Relaxed structures from a DFT study of these cases:
- MoCl5 adsorbed on a full inhibitor layer of butanethiol (bound by BuSH → C4H9S* + ½ H2; 5.3 per nm²) on W(110), with half a layer of O in threefold hollows (2×1)
- the reaction [C4H9S]* + MoCl5 → Cl* + [C4H9S]MoCl4 at a full inhibitor layer of butanethiol (bound by BuSH → C4H9S* + ½ H2; 5.3 per nm²) on W(110), with half a layer of O in threefold hollows (2×1)
- the reaction MoCl5 → MoCl4* + Cl* at a full inhibitor layer of butanethiol (bound by BuSH → C4H9S* + ½ H2; 5.3 per nm²) on W(110), with half a layer of O in threefold hollows (2×1)
- MoCl5 adsorbed on a full inhibitor layer of butanethiol (bound by BuSH → C4H9S* + ½ H2; 5.3 per nm²), less one molecule per cell, on W(110), with half a layer of O in threefold hollows (2×1)
- the reaction [C4H9S]* + MoCl5 → Cl* + [C4H9S]MoCl4* at a full inhibitor layer of butanethiol (bound by BuSH → C4H9S* + ½ H2; 5.3 per nm²), less one molecule per cell, on W(110), with half a layer of O in threefold hollows (2×1)
- the reaction MoCl5 → MoCl4* + Cl* at a full inhibitor layer of butanethiol (bound by BuSH → C4H9S* + ½ H2; 5.3 per nm²), less one molecule per cell, on W(110), with half a layer of O in threefold hollows (2×1)

They can include metastable forms and reference structures, such as a clean host or a free molecule. Learned potentials proposed many of the starting structures, and made any amorphous part.

A slab (C36Cl5H81MoO12S9W96, net moment 1.7 μB), relaxed in r2SCAN+rVV10 with the first 48 atoms held:
240
Lattice="13.7798 0 0 -3.9889 12.308 0 0 0 32.5" pbc="T T F"
W 4.714 0.513 6
W 11.604 0.513 6
W 0.363 1.538 6
W 7.253 1.538 6
W 2.901 2.564 6
W 9.791 2.564 6
W 5.439 3.59 6
W 12.329 3.59 6
W 1.088 4.615 6
W 7.978 4.615 6
W 3.626 5.641 6
W 10.516 5.641 6
W -0.725 6.667 6
W 6.165 6.667 6
W 1.813 7.692 6
W 8.703 7.692 6
W -2.538 8.718 6
W 4.351 8.718 6
W 0 9.744 6
W 6.89 9.744 6
W 2.538 10.77 6
W 9.428 10.77 6
W -1.813 11.795 6
W 5.077 11.795 6
W 0 0 8.235
W 6.89 0 8.235
W 2.538 1.026 8.235
W 9.428 1.026 8.235
W 5.077 2.051 8.235
W 11.967 2.051 8.235
W 0.725 3.077 8.235
W 7.615 3.077 8.235
W 3.264 4.103 8.235
W 10.154 4.103 8.235
W -1.088 5.128 8.235
W 5.802 5.128 8.235
W 1.45 6.154 8.235
W 8.34 6.154 8.235
W 3.989 7.18 8.235
W 10.879 7.18 8.235
W -0.363 8.205 8.235
W 6.527 8.205 8.235
W 2.176 9.231 8.235
W 9.066 9.231 8.235
W -2.176 10.257 8.235
W 4.714 10.257 8.235
W 0.363 11.282 8.235
W 7.253 11.282 8.235
W 11.591 0.529 10.444
W 1.074 4.633 10.445
W 4.338 8.734 10.445
W 4.717 0.518 10.482
W 7.231 1.548 10.513
W 0.344 1.564 10.459
W 2.903 2.571 10.452
W 9.789 2.563 10.466
W 5.428 3.598 10.5
W 12.316 3.595 10.472
W 7.981 4.621 10.482
W 3.607 5.668 10.46
W 10.495 5.65 10.513
W -0.726 6.665 10.468
W 6.168 6.674 10.454
W 1.8 7.698 10.471
W 8.693 7.699 10.501
W -2.535 8.723 10.483
W -0.021 9.753 10.512
W 6.872 9.769 10.459
W 2.536 10.769 10.465
W 9.432 10.775 10.453
W -1.824 11.802 10.502
W 5.064 11.801 10.47
W 2.481 0.944 12.642
W 0.728 3.032 12.624
W 5.745 5.047 12.64
W 3.993 7.135 12.629
W 9.009 9.146 12.64
W 7.26 11.239 12.625
W 13.623 0.018 12.686
W 6.846 0.053 12.679
W 11.89 2.059 12.727
W 7.629 3.069 12.733
W 3.105 4.126 12.683
W 10.11 4.157 12.68
W 1.375 6.163 12.737
W 10.895 7.17 12.738
W 6.369 8.226 12.687
W -0.403 8.258 12.678
W 2.234 9.226 12.749
W 4.644 10.273 12.722
W 0.377 11.272 12.736
W 9.484 1.021 12.753
W 4.895 2.083 12.842
W -1.029 5.124 12.755
W 8.156 6.19 12.853
W -2.358 10.286 12.852
O 0.907 1.406 13.826
O 4.177 5.507 13.83
O 7.44 9.614 13.825
O 7.855 1.343 13.883
O -0.812 3.363 13.853
O 6.025 3.451 13.881
O 11.123 5.444 13.886
O 2.462 7.478 13.865
O 9.292 7.554 13.888
O 0.608 9.545 13.884
O 5.73 11.576 13.861
O -1.225 11.656 13.884
S 5.368 0.367 14.531
S 8.631 4.473 14.532
S -1.876 8.564 14.536
S 3.34 2.793 14.706
S 6.609 6.918 14.737
S 9.875 11.01 14.732
S 10.604 1.91 14.802
S 0.113 5.959 14.822
S 3.36 10.14 14.781
H 0.913 3.72 15.361
H 4.328 8.001 15.368
H 7.55 12.059 15.418
H 0.878 0.621 15.941
C 0.661 4.604 15.942
C 3.972 8.855 15.942
H 7.394 8.861 15.916
H -1.911 11.652 15.94
C 11.199 0.622 15.974
H 5.327 3.374 15.952
H 4.155 4.676 15.955
H 8.586 7.578 15.965
H 7.114 0.194 16.149
C 4.271 3.6 16.09
C 7.525 7.792 16.093
C -2.97 11.857 16.09
C 6.075 0.51 16.233
H 10.353 4.32 16.175
C 9.322 4.667 16.232
H -0.153 8.396 16.18
C -1.19 8.723 16.247
H 1.977 8.207 16.297
H 12.481 3.909 16.415
H 1.575 4.975 16.409
H 9.316 5.743 16.42
H 4.829 9.306 16.45
H 5.286 12.111 16.401
H 12.066 1.071 16.469
H 6.04 1.575 16.469
H -1.219 9.792 16.466
H 8.473 2.835 16.944
H -1.997 6.853 16.899
C 2.87 8.427 16.892
H 1.265 10.939 16.855
C 10.114 0.229 16.963
C -0.419 4.275 16.959
H 3.628 6.423 16.967
H 4.232 0.013 17.221
C 8.489 3.892 17.232
H 7.45 4.239 17.204
C -2.005 7.899 17.223
H 10.728 8.223 17.205
C 1.283 11.978 17.204
H 3.613 2.001 17.369
H 0.447 2.357 17.4
C 3.722 3.091 17.407
C 6.993 7.351 17.443
H 7.109 10.687 17.423
C -3.479 11.376 17.435
H 9.736 1.112 17.493
H -0.725 5.175 17.504
H 6.91 6.259 17.486
H 10.241 10.282 17.452
H 2.716 3.483 17.566
H 5.98 7.732 17.588
H 2.614 9.235 17.588
H 9.283 11.735 17.595
C 3.261 7.178 17.673
H 1.244 6.397 17.841
C 0.052 3.218 17.956
C 6.648 11.518 17.971
H 11.888 2.339 18.372
H 5.614 3.061 18.411
H 4.087 7.399 18.355
H 8.889 7.414 18.441
H 4.788 10.465 18.37
H -1.577 11.436 18.422
H 1.512 0.626 18.546
H 0.886 3.619 18.539
C 2.101 6.628 18.478
H 7.996 8.916 18.541
C 4.607 3.454 18.594
H 10.101 3.702 18.633
C 9.064 4.049 18.638
H -0.377 7.74 18.616
C 7.884 7.826 18.587
C -1.434 8.017 18.636
H 2.906 11.656 18.567
C -2.582 11.842 18.577
C 1.886 12.048 18.605
H 7.45 11.977 18.56
H 4.71 4.543 18.675
H 5.961 0.789 18.912
C 12.739 2.765 18.912
H 9.102 5.113 18.897
C 5.582 10.984 18.914
H 2.38 5.727 19.026
H -1.46 9.064 18.958
H 1.756 7.368 19.204
H 11.585 6.104 19.319
H 0.941 10.231 19.331
H 8.176 2.234 19.433
H 12.373 3.602 19.511
H 5.116 11.791 19.486
H 13.111 2.007 19.605
C -2.165 7.147 19.649
H 6.001 10.276 19.63
C 1.075 11.273 19.632
C 8.268 3.293 19.693
H 3.902 1.806 19.811
H 7.261 3.7 19.796
H 10.585 7.48 19.793
H 0.085 11.713 19.769
C 4.054 2.886 19.894
C 7.338 7.41 19.945
C -3.108 11.408 19.938
H 7.241 6.324 20.016
H -3.204 10.321 19.994
H 3.096 3.347 20.148
H 6.344 7.827 20.123
H 9.684 11.835 20.132
H -1.66 7.18 20.615
H 1.568 11.257 20.603
H 4.724 3.075 20.733
H 8.75 3.357 20.669
H -2.445 11.723 20.744
H 7.988 7.739 20.758
Cl 3.476 8.886 20.803
Cl 1.055 5.499 21.518
Cl 4.283 5.9 21.67
Mo 2.397 7.278 22.039
Cl 0.469 8.643 21.991
Cl 2.732 7.491 24.222

A slab (C36Cl5H81MoO12S9W96, net moment 1.8 μB), relaxed in r2SCAN+rVV10 with the first 48 atoms held:
240
Lattice="13.7798 0 0 -3.9889 12.308 0 0 0 32.5" pbc="T T F"
W 4.714 0.513 6
W 11.604 0.513 6
W 0.363 1.538 6
W 7.253 1.538 6
W 2.901 2.564 6
W 9.791 2.564 6
W 5.439 3.59 6
W 12.329 3.59 6
W 1.088 4.615 6
W 7.978 4.615 6
W 3.626 5.641 6
W 10.516 5.641 6
W -0.725 6.667 6
W 6.165 6.667 6
W 1.813 7.692 6
W 8.703 7.692 6
W -2.538 8.718 6
W 4.351 8.718 6
W 0 9.744 6
W 6.89 9.744 6
W 2.538 10.77 6
W 9.428 10.77 6
W -1.813 11.795 6
W 5.077 11.795 6
W 0 0 8.235
W 6.89 0 8.235
W 2.538 1.026 8.235
W 9.428 1.026 8.235
W 5.077 2.051 8.235
W 11.967 2.051 8.235
W 0.725 3.077 8.235
W 7.615 3.077 8.235
W 3.264 4.103 8.235
W 10.154 4.103 8.235
W -1.088 5.128 8.235
W 5.802 5.128 8.235
W 1.45 6.154 8.235
W 8.34 6.154 8.235
W 3.989 7.18 8.235
W 10.879 7.18 8.235
W -0.363 8.205 8.235
W 6.527 8.205 8.235
W 2.176 9.231 8.235
W 9.066 9.231 8.235
W -2.176 10.257 8.235
W 4.714 10.257 8.235
W 0.363 11.282 8.235
W 7.253 11.282 8.235
W 11.591 0.529 10.444
W 1.077 4.63 10.447
W 4.338 8.734 10.443
W 4.718 0.52 10.482
W 0.344 1.564 10.461
W 7.232 1.551 10.518
W 2.905 2.57 10.455
W 9.792 2.564 10.464
W 5.428 3.598 10.501
W 12.317 3.596 10.471
W 7.98 4.622 10.478
W 3.606 5.665 10.462
W 10.495 5.651 10.511
W -0.725 6.666 10.465
W 6.168 6.673 10.453
W 1.802 7.697 10.471
W 8.692 7.7 10.502
W -2.535 8.723 10.48
W -0.019 9.754 10.512
W 6.872 9.77 10.458
W 2.538 10.771 10.465
W 9.431 10.776 10.453
W -1.824 11.803 10.5
W 5.064 11.801 10.47
W 2.484 0.942 12.64
W 0.732 3.027 12.631
W 5.749 5.041 12.637
W 3.996 7.142 12.628
W 9.01 9.147 12.645
W 7.258 11.239 12.624
W 13.623 0.024 12.686
W 6.843 0.05 12.686
W 11.891 2.06 12.732
W 7.632 3.064 12.722
W 3.108 4.111 12.7
W 10.099 4.158 12.678
W -1.026 5.121 12.748
W 1.38 6.163 12.732
W 10.894 7.167 12.731
W 6.37 8.23 12.683
W -0.406 8.253 12.677
W 2.232 9.227 12.749
W 4.641 10.266 12.723
W 0.376 11.271 12.728
W 9.487 1.024 12.751
W -2.355 10.281 12.837
W 4.884 2.089 12.864
W 8.158 6.188 12.851
O 0.923 1.403 13.836
O 4.176 5.517 13.814
O 7.436 9.613 13.827
O 7.856 1.351 13.876
O -0.806 3.367 13.858
O 6.041 3.448 13.883
O 11.124 5.444 13.871
O 2.461 7.477 13.864
O 9.293 7.549 13.889
O 0.602 9.549 13.875
O 5.72 11.571 13.854
O -1.225 11.651 13.876
S 5.365 0.381 14.538
S -1.877 8.566 14.538
S 8.644 4.492 14.562
S 6.588 6.928 14.728
S 9.871 10.986 14.703
S 10.613 1.884 14.807
S 3.36 2.861 14.8
S 0.094 5.997 14.798
S 3.349 10.139 14.784
H 1.08 3.868 15.404
H 7.473 11.981 15.384
H 3.976 7.926 15.603
H 0.926 0.544 15.95
H 5.347 3.686 15.888
H 4.078 4.887 15.864
H 8.541 7.766 15.911
H -1.902 11.544 15.927
C 11.167 0.553 15.952
H 10.542 4.608 16.015
C 0.645 4.688 15.971
C 3.927 8.921 16.047
H 7.182 8.87 16.002
C 4.285 3.839 16.082
C 7.469 7.821 16.095
H -0.061 8.403 16.075
C -2.955 11.775 16.078
H 7.086 0.231 16.185
C 6.087 0.667 16.212
H 12.416 3.989 16.203
C 9.489 4.83 16.173
C -1.094 8.723 16.204
H 6.172 1.753 16.295
H 9.377 5.906 16.323
H 4.936 9.241 16.324
H 12.055 0.956 16.445
H -1.116 9.79 16.429
H 5.237 12.088 16.394
H 1.433 5.154 16.57
H 0.074 2.138 16.806
C -0.498 4.195 16.838
C 10.072 0.207 16.944
H -1.842 6.846 16.918
H 1.983 8.648 16.917
H 9.03 2.951 17.068
H 1.124 11.289 17.114
H 4.185 0.468 17.195
C -1.847 7.898 17.224
C 2.978 8.98 17.233
C 5.199 0.061 17.278
C 8.87 4.011 17.281
H 7.786 4.16 17.303
H 10.882 8.21 17.258
H 9.708 1.11 17.446
H 7.255 6.139 17.421
C 7.051 7.213 17.419
H 10.244 10.182 17.406
C -3.484 11.277 17.406
C 3.924 3.497 17.518
H 5.968 7.308 17.539
H 2.867 10.024 17.546
H 6.944 10.628 17.486
C -0.099 2.913 17.562
H -0.775 4.958 17.572
H 9.272 11.627 17.555
H 3.92 2.417 17.691
H 2.922 3.856 17.771
C 6.576 11.527 17.995
H 11.655 2.334 18.104
H 0.85 3.065 18.084
H 5.942 3.751 18.199
H 5.005 5.229 18.192
H 3.341 7.086 18.213
C 4.953 4.162 18.436
C 3.449 8.155 18.43
H -1.584 11.381 18.398
H 8.842 7.718 18.496
H 4.628 10.737 18.518
H 7.436 11.957 18.518
H 1.439 0.525 18.568
C 12.636 2.466 18.571
H 10.565 4.301 18.573
C 9.476 4.38 18.632
H -0.184 7.653 18.556
C 7.76 7.86 18.606
C -1.204 8.048 18.6
H 4.517 8.339 18.591
H 7.597 8.943 18.59
C -2.606 11.739 18.564
C 5.768 0.339 18.669
H 2.764 12.173 18.75
H 5.942 1.416 18.777
H 9.263 5.432 18.847
H -1.122 9.114 18.846
H 12.918 1.524 19.048
C 5.506 11.159 19.01
H 12.529 3.211 19.362
H -2.014 6.247 19.484
H 9.2 2.449 19.575
H 1.617 8.376 19.576
H 5.182 12.04 19.571
Cl 1.046 5.337 19.731
C -1.972 7.318 19.688
C 2.693 8.509 19.703
H 5.869 10.424 19.732
H 0.66 11.09 19.686
H 3.904 0.384 19.775
C 8.955 3.499 19.757
H 7.867 3.574 19.849
H 10.783 7.692 19.772
C 0.869 12.159 19.786
C 4.664 3.996 19.918
C 7.289 7.287 19.936
H -3.171 10.143 19.917
C -3.118 11.235 19.906
H 7.443 6.205 19.976
H 2.877 9.55 19.983
H 6.222 7.468 20.086
H 9.659 11.619 20.112
H 4.602 2.942 20.2
H 3.713 4.463 20.176
H 5.443 4.462 20.526
H 2.993 7.87 20.534
H 9.394 3.779 20.716
H -1.488 7.436 20.657
H -2.474 11.551 20.727
H 5.313 0.01 20.765
Cl 1.647 2.298 20.819
H 7.826 7.731 20.776
Mo 0.9 4.171 21.864
Cl -1.327 4.562 21.894
Cl 2.35 5.683 22.694
Cl 0.793 3.043 23.888

A slab (C36H81O12S9W96), relaxed in r2SCAN+rVV10 with the first 48 atoms held:
234
Lattice="13.7798 0 0 -3.9889 12.308 0 0 0 27.5" pbc="T T F"
W 4.714 0.513 6
W 11.604 0.513 6
W 0.363 1.538 6
W 7.253 1.538 6
W 2.901 2.564 6
W 9.791 2.564 6
W 5.439 3.59 6
W 12.329 3.59 6
W 1.088 4.615 6
W 7.978 4.615 6
W 3.626 5.641 6
W 10.516 5.641 6
W -0.725 6.667 6
W 6.165 6.667 6
W 1.813 7.692 6
W 8.703 7.692 6
W -2.538 8.718 6
W 4.351 8.718 6
W 0 9.744 6
W 6.89 9.744 6
W 2.538 10.77 6
W 9.428 10.77 6
W -1.813 11.795 6
W 5.077 11.795 6
W 0 0 8.235
W 6.89 0 8.235
W 2.538 1.026 8.235
W 9.428 1.026 8.235
W 5.077 2.051 8.235
W 11.967 2.051 8.235
W 0.725 3.077 8.235
W 7.615 3.077 8.235
W 3.264 4.103 8.235
W 10.154 4.103 8.235
W -1.088 5.128 8.235
W 5.802 5.128 8.235
W 1.45 6.154 8.235
W 8.34 6.154 8.235
W 3.989 7.18 8.235
W 10.879 7.18 8.235
W -0.363 8.205 8.235
W 6.527 8.205 8.235
W 2.176 9.231 8.235
W 9.066 9.231 8.235
W -2.176 10.257 8.235
W 4.714 10.257 8.235
W 0.363 11.282 8.235
W 7.253 11.282 8.235
W 11.592 0.529 10.447
W 1.075 4.632 10.447
W 4.338 8.735 10.446
W 4.718 0.521 10.477
W 0.343 1.563 10.463
W 7.232 1.551 10.513
W 2.904 2.571 10.453
W 9.793 2.563 10.464
W 5.428 3.598 10.5
W 12.317 3.597 10.473
W 7.98 4.622 10.477
W 3.605 5.666 10.464
W 10.497 5.652 10.51
W -0.723 6.666 10.466
W 6.167 6.674 10.455
W 1.801 7.699 10.473
W 8.692 7.699 10.502
W -2.535 8.724 10.478
W -0.019 9.756 10.512
W 6.871 9.769 10.462
W 2.542 10.77 10.464
W 9.43 10.776 10.454
W -1.825 11.802 10.499
W 5.065 11.802 10.472
W 2.489 0.941 12.632
W 0.732 3.026 12.628
W 5.749 5.04 12.633
W 3.994 7.137 12.63
W 9.013 9.143 12.638
W 7.259 11.232 12.627
W 13.626 0.021 12.693
W 6.839 0.052 12.679
W 11.891 2.062 12.734
W 7.631 3.063 12.715
W 3.109 4.116 12.697
W 10.103 4.156 12.674
W 1.374 6.164 12.737
W 10.896 7.165 12.723
W 6.371 8.229 12.692
W -0.41 8.253 12.675
W 4.639 10.267 12.731
W 0.378 11.266 12.714
W 9.491 1.022 12.753
W -1.024 5.121 12.755
W 2.236 9.228 12.754
W -2.359 10.287 12.845
W 4.889 2.089 12.86
W 8.157 6.185 12.851
O 0.936 1.409 13.837
O 4.186 5.518 13.825
O 7.454 9.615 13.838
O 7.859 1.348 13.871
O -0.8 3.364 13.866
O 6.044 3.447 13.885
O 11.123 5.443 13.876
O 2.459 7.473 13.87
O 9.3 7.545 13.885
O 0.602 9.552 13.874
O 5.725 11.57 13.863
O -1.212 11.651 13.874
S 5.373 0.385 14.548
S -1.883 8.574 14.541
S 8.641 4.475 14.55
S 6.606 6.923 14.741
S 9.89 11.016 14.74
S 10.618 1.884 14.821
S 3.368 2.854 14.786
S 0.097 5.984 14.824
S 3.356 10.127 14.81
H 1.072 3.836 15.423
H 7.542 12.006 15.381
H 4.009 7.893 15.536
H 0.935 0.623 15.931
H 5.355 3.689 15.89
H 4.063 4.868 15.901
H 8.598 7.712 15.891
H -1.864 11.649 15.899
C 11.214 0.565 15.957
C 0.668 4.675 15.986
C 3.944 8.867 16.021
H 7.27 8.851 16.009
H 7.198 0.338 16.095
C 4.289 3.815 16.077
H 10.499 4.475 16.066
C 7.53 7.794 16.091
H -0.059 8.408 16.069
C -2.919 11.858 16.073
C 6.175 0.702 16.176
C 9.448 4.736 16.188
C -1.09 8.732 16.2
H 6.189 1.789 16.286
H 12.524 3.803 16.29
H 4.949 9.18 16.319
H 12.1 0.986 16.443
H 9.369 5.808 16.382
H -1.105 9.796 16.441
H 5.321 12.026 16.406
H 1.491 5.136 16.543
H -2 6.884 16.779
C -0.444 4.202 16.907
H 1.991 8.564 16.856
C 10.144 0.167 16.958
H 8.86 2.839 16.965
H 1.371 11.24 17.06
H 4.343 0.345 17.242
C 8.748 3.893 17.234
H 7.672 4.098 17.221
C -1.85 7.884 17.201
C 2.993 8.835 17.208
C 5.384 0.007 17.265
H 0.455 2.29 17.259
H 7.269 6.11 17.409
C 7.121 7.194 17.422
H 10.933 8.304 17.368
H 10.288 10.282 17.426
H 7.147 10.639 17.449
C -3.392 11.373 17.43
H 9.75 1.048 17.478
C 3.895 3.385 17.478
H -0.852 5.042 17.482
H 3.946 2.297 17.583
H 6.049 7.34 17.57
H 2.909 9.84 17.639
H 9.389 11.763 17.638
H 2.854 3.658 17.672
C 0.054 3.116 17.857
H 3.375 6.838 17.908
C 6.693 11.482 17.984
H 11.884 2.242 18.26
H -0.138 7.269 18.318
C 3.445 7.862 18.293
H -1.443 11.382 18.333
H 0.896 3.498 18.446
H 5.827 3.694 18.356
H 4.818 5.121 18.364
H 4.812 10.495 18.412
C 4.799 4.036 18.521
H 8.955 7.554 18.487
C -1.091 7.772 18.518
H 4.504 8.037 18.507
C -2.44 11.782 18.549
C 5.995 0.267 18.638
H 1.656 0.566 18.56
H 10.4 4.002 18.594
C 9.317 4.15 18.624
C 7.89 7.788 18.599
H 7.819 8.88 18.575
H 7.503 11.953 18.552
H 3.043 12.222 18.637
H 6.045 1.349 18.812
C 12.762 2.597 18.807
H 9.163 5.202 18.889
H -0.837 8.774 18.886
C 5.631 10.978 18.949
H 11.64 6.012 19.22
H 13.137 1.768 19.412
H 1.591 7.873 19.433
H 8.876 2.195 19.45
H 12.429 3.381 19.491
H 5.205 11.801 19.53
C -1.867 7.007 19.58
C 2.663 8.003 19.591
H 1.147 10.829 19.594
C 8.704 3.249 19.687
H 6.04 10.252 19.656
H 4.202 -0.001 19.824
H 7.623 3.397 19.756
H 10.986 7.525 19.84
C 1.227 11.907 19.762
C 4.374 3.726 19.949
C 7.379 7.266 19.937
H -2.981 10.192 19.916
C -2.911 11.283 19.908
H 7.439 6.176 19.984
H 2.815 8.996 20.023
H 4.357 2.648 20.13
H 3.37 4.109 20.148
H 6.33 7.538 20.085
H 9.878 11.677 20.148
H 2.985 7.265 20.33
H -1.283 6.884 20.494
H 9.13 3.444 20.673
H 5.052 4.177 20.677
H -2.23 11.581 20.709
H 1.709 12.062 20.729
H 7.951 7.671 20.774

A slab (C36H81O12S9W96), relaxed in r2SCAN+rVV10 with the first 48 atoms held:
234
Lattice="13.7798 0 0 -3.9889 12.308 0 0 0 27.5" pbc="T T F"
W 4.714 0.513 6
W 11.604 0.513 6
W 0.363 1.538 6
W 7.253 1.538 6
W 2.901 2.564 6
W 9.791 2.564 6
W 5.439 3.59 6
W 12.329 3.59 6
W 1.088 4.615 6
W 7.978 4.615 6
W 3.626 5.641 6
W 10.516 5.641 6
W -0.725 6.667 6
W 6.165 6.667 6
W 1.813 7.692 6
W 8.703 7.692 6
W -2.538 8.718 6
W 4.351 8.718 6
W 0 9.744 6
W 6.89 9.744 6
W 2.538 10.77 6
W 9.428 10.77 6
W -1.813 11.795 6
W 5.077 11.795 6
W 0 0 8.235
W 6.89 0 8.235
W 2.538 1.026 8.235
W 9.428 1.026 8.235
W 5.077 2.051 8.235
W 11.967 2.051 8.235
W 0.725 3.077 8.235
W 7.615 3.077 8.235
W 3.264 4.103 8.235
W 10.154 4.103 8.235
W -1.088 5.128 8.235
W 5.802 5.128 8.235
W 1.45 6.154 8.235
W 8.34 6.154 8.235
W 3.989 7.18 8.235
W 10.879 7.18 8.235
W -0.363 8.205 8.235
W 6.527 8.205 8.235
W 2.176 9.231 8.235
W 9.066 9.231 8.235
W -2.176 10.257 8.235
W 4.714 10.257 8.235
W 0.363 11.282 8.235
W 7.253 11.282 8.235
W 4.346 8.715 10.421
W 6.896 9.764 10.442
W 4.712 0.524 10.483
W 11.577 0.53 10.458
W 7.228 1.546 10.497
W 0.336 1.568 10.473
W 2.899 2.577 10.461
W 9.78 2.553 10.465
W 5.419 3.599 10.5
W 12.311 3.594 10.481
W 1.07 4.639 10.453
W 7.976 4.617 10.491
W 3.605 5.664 10.471
W 10.496 5.65 10.513
W -0.726 6.67 10.48
W 6.17 6.67 10.455
W 1.8 7.702 10.472
W 8.693 7.702 10.504
W -2.537 8.727 10.487
W -0.031 9.759 10.511
W 2.521 10.772 10.458
W 9.432 10.783 10.464
W -1.828 11.814 10.515
W 5.055 11.796 10.464
W 0.708 3.036 12.641
W 5.74 5.085 12.639
W 3.989 7.155 12.644
W 9.006 9.153 12.648
W 4.683 10.241 12.591
W 7.246 11.244 12.633
W 13.614 0.036 12.707
W 2.487 0.975 12.67
W 7.619 3.068 12.664
W 3.085 4.127 12.694
W 10.102 4.166 12.674
W 10.891 7.178 12.745
W 6.374 8.232 12.685
W -0.392 8.292 12.681
W 2.207 9.215 12.686
W 0.328 11.291 12.739
W 2.838 12.279 12.682
W 9.383 1.005 12.759
W 4.988 2.039 12.817
W 11.828 2.058 12.754
W -1.033 5.129 12.767
W 1.386 6.176 12.757
W 8.169 6.205 12.85
W -2.361 10.301 12.869
O 0.887 1.416 13.843
O 6.039 3.461 13.831
O 4.158 5.498 13.823
O 7.446 9.62 13.836
O 5.657 11.527 13.831
O -0.847 3.346 13.87
O 11.115 5.448 13.893
O 2.486 7.563 13.875
O 9.289 7.562 13.91
O 0.659 9.575 13.896
O 3.236 10.574 13.867
O -1.241 11.678 13.916
S 8.597 4.452 14.51
S -1.861 8.579 14.534
S 5.438 0.304 14.569
S 3.396 2.731 14.672
S 6.544 6.931 14.727
S 10.459 1.874 14.812
S 0.108 5.997 14.809
S 9.871 11.016 14.755
H 1.039 3.828 15.388
H 7.505 12.049 15.363
H 4.656 4.435 15.844
H 0.883 0.636 15.933
C 11.114 0.581 15.941
H -1.907 11.67 15.944
H 5.371 2.823 16.031
C 0.681 4.684 15.957
H 8.47 7.7 15.962
H 7.164 8.873 15.971
H 2.956 11.42 15.963
C 4.438 3.387 16.063
H 10.382 4.422 16.113
C 7.395 7.816 16.107
C -2.965 11.875 16.099
C 9.331 4.7 16.187
H -0.078 8.438 16.151
C -1.124 8.753 16.215
C 2.295 12.261 16.181
H 12.496 3.922 16.334
H 5.252 11.951 16.331
H 6.88 0.846 16.395
H 11.961 1.051 16.449
H 9.259 5.775 16.361
H -1.171 9.824 16.42
H 1.524 5.16 16.465
C 10.045 0.106 16.911
H 8.631 2.827 16.942
C -0.42 4.265 16.915
H -1.864 6.883 16.937
H 0.723 11.051 16.974
H 0.385 2.303 17.215
C 8.572 3.887 17.214
H 7.509 4.152 17.197
C -1.917 7.941 17.217
H 10.804 8.221 17.185
S 2.373 7.643 17.283
C 1.291 11.939 17.268
H 4.567 0.456 17.381
H 3.24 2.216 17.426
C 3.714 3.204 17.383
H 6.924 6.187 17.443
C 6.917 7.284 17.447
H 7.196 10.653 17.354
H 9.609 0.953 17.455
H 2.909 3.937 17.466
H -0.746 5.122 17.516
H 10.289 10.326 17.507
C -3.449 11.421 17.462
H 5.877 7.584 17.625
H 9.311 11.772 17.636
C 0.053 3.143 17.835
C 6.617 11.402 17.906
H 4.853 10.152 18.07
H 11.872 2.325 18.295
H 0.935 3.476 18.392
H 8.848 7.426 18.365
H -1.515 11.575 18.386
H 1.509 0.719 18.523
H 5.474 2.621 18.469
H 5.141 4.346 18.524
H 2.633 10.787 18.476
C 4.666 3.357 18.565
H 10.214 3.856 18.594
C 9.148 4.1 18.61
C 7.829 7.773 18.571
H -0.274 7.958 18.587
C -1.352 8.148 18.619
H 7.877 8.867 18.557
C 1.998 11.668 18.594
C -2.533 11.933 18.571
H 7.326 11.904 18.576
H 2.773 5.772 18.741
H 1.069 6.188 18.692
C 5.531 10.714 18.719
H 6.645 0.204 18.834
C 12.767 2.678 18.816
C 2.076 6.621 18.755
H 9.085 5.163 18.869
H -1.466 9.202 18.894
H 4.934 11.442 19.274
H 13.132 1.861 19.443
H 8.499 2.2 19.428
H -1.924 6.208 19.404
H 5.954 10.015 19.444
H 12.462 3.492 19.479
H 4.07 8.268 19.498
H 0.397 10.56 19.537
C 8.439 3.266 19.667
H 7.381 3.53 19.731
C -2.023 7.267 19.662
H 10.688 7.486 19.739
C 1.02 11.436 19.737
H 3.457 2.203 19.944
C 3.956 3.175 19.901
C 7.382 7.292 19.944
H 0.361 12.296 19.877
H 3.193 3.943 20.049
H 7.304 6.201 19.971
H -3.05 10.409 20.026
C -2.993 11.498 19.955
C 2.233 7.358 20.082
H 1.615 8.263 20.065
H 6.399 7.694 20.194
H 9.792 11.892 20.179
C 3.678 7.737 20.371
H 4.268 6.816 20.467
H -1.582 7.413 20.65
H 4.653 3.231 20.739
H 8.882 3.411 20.654
H 8.081 7.597 20.725
H 1.545 11.258 20.677
H -2.311 11.848 20.733
H 1.855 6.725 20.897
H 3.292 9.532 21.518
C 3.837 8.589 21.621
H 4.883 8.833 21.818
H 3.445 8.076 22.505
